With PBEsol, we obtain for Pb$_{2}$SiGeO$_{6}$ (space group #225) a calculated VBM–CBM gap of 0.40 eV. Calculations on the (001) surface of ZrFe4Si2 (space group P42/mnm) (7.3 Å film) with r2SCAN yield an average DOS within approximately ±0.2 eV of the Fermi level of 0.619 states/eV per atom, a spin polarisation of the electronic states near the Fermi level of -30.11 % and a maximum atom-resolved spin moment of 2.867 Bohr magnetons. Calculations on a (110)-oriented surface of Hf$_{2}$MnIr intermetallic (space group #123) (9.0 Å film) with HSE06 yield a calculated VBM–CBM gap of 0.00 eV. Calculations on In5Al2N3As4 (space group R3m) with HSE06 yield an average DOS within approximately ±0.4 eV of the Fermi level of 0.059 states/eV per atom. With rVV10, we obtain for a 2D sheet of WNb$_{2}$S$_{5}$Se (space group #8) (1 layer) a ΔH$_{f}$ of -0.91 eV atom⁻¹. Calculations on LuNiAl$_{2}$ intermetallic (space group #63) with r2SCAN+rVV10 yield an average DOS within approximately ±0.2 eV of the Fermi level of 0.373 states/eV per atom. Calculations on vanadium monoboride(001) (space group #62) (8.5 Å film) with r2SCAN yield a surface energy σ of 4.24 J m-2. Calculations on Z-phase CrTaN (space group #129) with r2SCAN yield an average DOS within approximately ±0.2 eV of the Fermi level of 0.346 states/eV per atom. With r2SCAN, we obtain for a Pb substitutional on Ru (Pb$_\text{Ru}$) in RuTlF$_{6}$ (ruthenium thallium fluoride) (space group #148) (1 in 4) a total magnetic moment per cell of 8 Bohr magnetons and a maximum atom-resolved spin moment of 1.784 Bohr magnetons. With DD-r2SCANH, we obtain for a neutral missing Te atom (V$_\text{Te}$) (next to 2 Cd, 1 Hg and 1 Zn) in Cd$_{3}$HgZn$_{2}$Te$_{6}$ (cadmium mercury zinc telluride) (space group #6) (24-atom cell) a calculated widest band gap in the vicinity of the Fermi level of 1.587 eV and a calculated highest occupied to lowest unoccupied eigenvalue gap of 1.587 eV. Calculations on a Pb substitutional on In (Pb$_\text{In}$) (6-fold site) in In$_{7}$Sn$_{3}$ intermetallic (space group #186) (1 in 28) with PBEsol yield an a of 10.28 Å, a cell parameter along the c axis of 5.900 Å, a ⟨d⟩ from the doped site to its 6 NNs of 3.248 Å and a change in average atomic volume of 0.972 %. With MACE-MPA-0 (machine-learned potential), we obtain for BaLaGe2 (space group Cmcm) a Voigt–Reuss–Hill shear modulus of 22.36 GPa, an aggregate Young's modulus Y (VRH) of 55.24 GPa, a highest Gamma-point phonon wavenumber of the calculated cell of 162.4 cm-1, an isotropic Poisson ratio (VRH) of 0.236, a polycrystalline P-wave velocity of 3.349 km s⁻¹ and a transverse sound velocity v$_{t}$ of the polycrystalline aggregate of 1.970 km s⁻¹.